Simulation summary

## titanium orthosilicate (Cmmm, no. 65)
DFT-PBEsol results
remark: doubtful
static dielectric constant: 103
experiment: Ti0.5Si0.5O2 (alloy): static permittivity 23 (sol-gel film calcined at 600 C, 0.5 kHz to 13 MHz, approximate)